Computed values

[rev-vdW-DF2] Hf(NO3)4(cr), molecular solid, P21/c, 4 f.u. per primitive cell, assumed isostructural with the titanium analogue: d_avg(Hf–O) = 2.192 angstrom, minimum intermolecular O–N distance = 2.86 angstrom, closest intermolecular O···O contact = 2.92 angstrom, closest intermolecular N···N contact = 3.71 angstrom, minimum intermolecular Hf–O distance = 4.04 angstrom